DFT results

compound, symmetry, functional, volume [Å³/atom]
Fe2Ga, I4/mcm, r²SCAN, 13